Computed values

wurtzite AlN in P63mc, Li on Al's site next to Zn on Al's site, charge 0, spin 3/2, about Cs symmetry, nucleus: Al with 4 N at 1.86 to 1.89 Å, 3.82 Å from the atom with the most spin, mean of 2 alike
functional: HSE06
remark: the isotropic part lacks core polarization
a_iso(²⁷Al): -8.84 MHz
axial part b of the aluminum-27 hyperfine interaction (A∥ = A_iso + 2b): 0.32 MHz